monoclinic Hf1 Pt1 Se8 Sn2 in Cm, nanosheet, number of layers: 2 by r2SCAN+D3(BJ) => electron affinity 5.07 eV
Ca3Pd4Al4 in I-42m, neutral Ca vacancy, 33-atom cell, from the pure elements by HSE06 (remark: doubtful: it includes the strain energy of another functional's geometry) => formation energy 2.69 eV
Mg4AuCu in I422, neutral Mg-on-Cu antisite, 48-atom cell by LDA => density of states within about 0.4 eV of the Fermi level 0.353 states/eV per atom
tetragonal Ag5 F4 S1 in I4/m, (110) surface plane, 11.0 Å thick by OFR2 => work function 6.79 eV
Cd4HgSe5 in R3m, (11-20) surface, 6.5 Å film by HSE06 => computed smallest direct gap 2.098 eV
monoclinic Br1 Cl1 H1 Tl1 in Cm, (010) surface plane, 7.5 Å thick by HLE17 => ionization energy 7.40 eV
tetragonal Co8 Ni1 in I4/mmm, neutral C_i, 27-atom simulation cell by PBEsol => density of states within about 0.4 eV of the Fermi level 1.095 states/eV per atom, spin polarisation near the Fermi level -55.28 %, net spin moment of the cell 38.02 μB, largest spin moment on one atom 1.749 μB
monoclinic Al4 Cd1 P3 Sb1 Se1 in Pm by DD-r2SCANH => computed band gap 1.45 eV
Ca2CdO3 in Immm by r2SCAN => volume 13.5 Å³ per atom
monoclinic Hf3 S8 Zr1 in Cm by PET-OMAD-S+D3(BJ) (machine-learned potential) => volume 20.6 Å³ per atom
Mg4Au3Cu in R-3m, Ga substituting for Au (14-fold site), 1 in 12 by HSE06 => substitution energy 0.91 eV
orthorhombic Au1 Ba1 Ga2 Mg1 in Imm2, (100) surface plane, 11.1 Å thick by MS-PBEl => work function 3.32 eV
orthorhombic Ca1 La2 Zn1 in Immm by r2SCAN+D3(BJ) => density of states within about 0.2 eV of the Fermi level 0.850 states/eV per atom, mean Fermi velocity 3.446 10⁵ m/s
Co1 Fe1 Ni1, film with its surfaces parallel to the (001) planes, slab thickness of about 11 Å, indexed in the ordered cell, Fe atoms nearest the surface replaced with Cu by PBEsol => work function 4.50 eV
monoclinic In2 Ti5 in C2/m, Tl_In, on 1 of 8 sublattice sites by PBEsol => substitution energy 0.45 eV
tetragonal Au1 In2 Ti1 in P4/mmm, Ga_In, on 1 of 16 sublattice sites by r2SCAN => lattice constant a 4.308 Å, lattice constant c 4.084 Å, mean distance from the doped site to its 12 nearest neighbours 2.949 Å, change in volume per atom -0.978 %
orthorhombic Cu1 P1 Pt1 S2 in Cmc2_1, neutral P_S (next to 2 Cu and 2 Pt), 30-atom simulation cell by HSE06 => computed widest gap near the Fermi level 0.554 eV, computed gap between filled and empty levels 0.000 eV
BeZnS2 in Pna21, (100) surface, 15.5 Å film by SCAN+rVV10 => ionization energy 6.48 eV
VPd2Ag in P4/mmm, Pt substituting for Pd, 1 in 16 by AM05 => density of states within about 0.4 eV of the Fermi level 0.869 states/eV per atom
tetragonal Mg1 O4 V2 in I4_1/amd, Ta_Mg, on 1 of 4 sublattice sites by r2SCAN+D3(BJ) (remark: not the ground state) => spin polarisation near the Fermi level 96.06 %, net spin moment of the cell 19 μB, largest spin moment on one atom 1.989 μB
monoclinic Cd1 Mg2 Se3 in C2/m by PBEsol => volume 21.0 Å³ per atom
monoclinic S6 Sn1 Ta1 V1 in Cm, nanosheet, number of layers: 2 by HSE06+D3(BJ) => largest spin moment on one atom 1.784 μB
InAlSe3 in R3m, sheet, 1 layer by LDA => hole mass (harmonic mean over directions) 0.477 m_e
cubic Co1 Ge1 Mn2 in F-43m, Cr_Ge, on 1 of 8 sublattice sites by SevenNet-0 (machine-learned potential) => substitution energy 0.88 eV